Calculated properties

CrOF (Pmmn)
functional: r²SCAN+U+rVV10
3d orbital population per Cr atom (occupied states): 4.0
centre of gravity of the occupied Cr 3d states with respect to the top of the valence band: -2.61 eV
2p orbital population per O atom (occupied states): 5.0
centre of gravity of the occupied O 2p states with respect to the top of the valence band: -4.06 eV
2p orbital population per F atom (occupied states): 5.6
centre of gravity of the occupied F 2p states with respect to the top of the valence band: -4.84 eV

MgNi2Ga2 (P4/mbm)
functional: r2SCAN meta-GGA
interband contribution to ε2 at 3 eV: 9.9
interband contribution to ε2 at 5 eV: 12

Ti4Co2Ni3 (C2/m)
functional: r2SCAN meta-GGA
modulus of rigidity: 53.7 GPa
tensile modulus: 145 GPa
negative ratio of transverse to axial strain: 0.35
density ρ: 6.91 g/cm3
K: 159 GPa
universal anisotropy index A^U: 1.6

double perovskite Ca2ScSbO6
functional: r2SCAN meta-GGA
E(VB) − E(VB−1): 0.00 eV

Mg5Al2 (C2/m)
functional: r2SCAN meta-GGA
avg. Bader vol. (Mg): 9.4 Å^3
avg. Bader vol. (Al): 48.0 Å^3

CaMnCuAs2 (I-4m2)
functional: r2SCAN meta-GGA
interband contribution to ε2 at 0.5 eV: 17
interband contribution to ε2 at 0.75 eV: 17
interband contribution to ε2 at 1 eV: 14
interband contribution to ε2 at 1.25 eV: 12
interband contribution to ε2 at 1.5 eV: 9.6
interband contribution to ε2 at 2 eV: 7.9

YBO2Se (Cmc21)
functional: r2SCAN meta-GGA
E(VB) − E(VB−1): 0.32 eV

alluaudite-type NaCo3(HPO4)2(PO4)
functional: HSE06 hybrid DFT
computed lowest direct bandgap: 4.50 eV

CrThS3 (Pnma)
functional: r2SCAN meta-GGA
effective mass of electrons: 2.10 m_0

SrYPd2Ga2 (P-3m1)
functional: r2SCAN meta-GGA
formation enthalpy: -0.81 eV atom⁻¹

NiRe2O8·4H2O (P-1)
functional: r²SCAN+U+rVV10
avg. Bader vol. (Ni): 8.7 Å^3
avg. Bader vol. (Re): 11.1 Å^3
avg. Bader vol. (O): 16.8 Å^3
avg. Bader vol. (H): 1.8 Å^3

Ti2Fe2Rh2InGa (P-4m2)
functional: r2SCAN meta-GGA
avg. Bader vol. (Ti): 9.9 Å^3
avg. Bader vol. (Fe): 13.7 Å^3
avg. Bader vol. (Rh): 19.3 Å^3
avg. Bader vol. (In): 16.6 Å^3
avg. Bader vol. (Ga): 13.2 Å^3

YNi2B2C (I4/mmm)
functional: r2SCAN meta-GGA
mean net atomic charge of Y from Bader analysis: 1.85 e
mean net atomic charge of Ni from Bader analysis: -0.14 e
mean net atomic charge of B from Bader analysis: 0.47 e
mean net atomic charge of C from Bader analysis: -2.52 e

ThTcAsN (P4/nmm)
functional: r2SCAN meta-GGA
Tc local moment: 0.76 μ_B
As local moment: -0.05 μ_B

LaMgIrO6 (P312)
functional: r2SCAN meta-GGA
remark: metallic, and in good metals electrons carry most of the heat
bulk/shear modulus ratio: 2.86
longitudinal sound velocity: 5.38 km/s
shear wave velocity: 2.62 km/s
mean sound velocity vm: 2.95 km/s
Debye characteristic temperature: 370 K
minimum lattice thermal conductivity: 1.0 W/m-K

AgAl4 (I4/mmm)
functional: r2SCAN meta-GGA
spectral width of the hyperbolic regime: 0.00 eV
mean imaginary part of the interband dielectric function from 800 to 2500 nm: 70

Sc5RhPd2 (Pbam)
functional: r2SCAN meta-GGA
interband contribution to ε2 at 0.5 eV: 59
interband contribution to ε2 at 0.75 eV: 44
interband contribution to ε2 at 1 eV: 34
interband contribution to ε2 at 1.25 eV: 34
interband contribution to ε2 at 1.5 eV: 23
interband contribution to ε2 at 2 eV: 15

WRh2 (Pnma)
functional: r2SCAN meta-GGA
computed E_gap: 0.00 eV

Ba3Au2Sn4 (C2/m)
functional: r2SCAN meta-GGA
avg. Bader vol. (Ba): 29.8 Å^3
avg. Bader vol. (Au): 34.1 Å^3
avg. Bader vol. (Sn): 35.7 Å^3

Mg8Pd2Sn (C2/m)
functional: r2SCAN meta-GGA
N(EF): 0.32 per eV per atom

Nb2V4Zn3N3 (C2/c)
functional: r2SCAN meta-GGA
worst-axis resistivity scaling figure of merit ρ0 × λ: 36.3 ×10⁻¹⁶ Ω m²

BaIn3Sn (Imm2)
functional: r2SCAN meta-GGA
density of states at the Fermi level with spin-orbit coupling: 0.25 per eV per atom

PdF2 (Pbca)
functional: r2SCAN meta-GGA
mean net atomic charge of Pd from Bader analysis: 1.19 e
mean net atomic charge of F from Bader analysis: -0.59 e

RaSrSmCu3O6 (P4mm)
functional: r2SCAN meta-GGA
first-neighbor distance r(Cu–O): 1.79 Å
first-neighbor distance r(Sm–O): 2.43 Å
first-neighbor distance r(Sr–O): 2.75 Å
first-neighbor distance r(Ra–O): 2.79 Å